CeZnGa in P63/mmc; r2SCAN meta-GGA; Ce 5d contribution to N(E_F) in states per eV per Ce atom 0.39; Ce 4f contribution to N(E_F) in states per eV per Ce atom 0.37; Zn 3d contribution to N(E_F) in states per eV per Zn atom 0.006; Ga 4s contribution to N(E_F) in states per eV per Ga atom 0.002; Ga 4p contribution to N(E_F) in states per eV per Ga atom 0.13
Ba3OTe2 in Pnma, #62; r²SCAN+rVV10; bulk modulus 32 GPa
Cs2BaPu2O7 in I4/mmm, #139; r²SCAN+U; mean atoms-in-molecules (AIM) basin volume for Cs 34.2 Å³; mean atoms-in-molecules (AIM) basin volume for Ba 23.1 Å³; mean atoms-in-molecules (AIM) basin volume for Pu 14.7 Å³; mean atoms-in-molecules (AIM) basin volume for O 15.0 Å³
Li3InN2 in Ia-3, #206; r2SCAN meta-GGA; average partial charge on lithium by Bader partitioning 0.86 e; average partial charge on indium by Bader partitioning 1.34 e; average partial charge on nitrogen by Bader partitioning -1.96 e